When a Ga atom (bonded to 4 O; 2.88 Å from the defect) at an O vacancy holding one H (charge +1; as H on metal; the missing O was bonded to 2 Ga and 1 Zn; nearest metals Ga at 1.8 Å, Ga at 2.2 Å, Zn at 2.4 Å, Ga at 2.9 Å and Ga at 3.1 Å) in amorphous Ga-Zn-O with Ga:Zn = 5:1 is calculated with LAK on r²SCAN geometries (remark: such values missed their lab check; a learned potential made the glass), the ⁷¹Ga NMR quadrupolar coupling parameter C_Q is 17.2 MHz.